Simulation summary

When an interstitial N atom (N$_{\mathrm{i}}$) in YScAl [I4/mmm] is calculated with r²SCAN, the E$_b$ of one added N atom is 4.31 eV, the V(host + one N atom) − V(host) is 0.4 Å3 and the M$_{tot}$(host cell + one N atom) − M$_{tot}$(host cell) is 0.00 μB.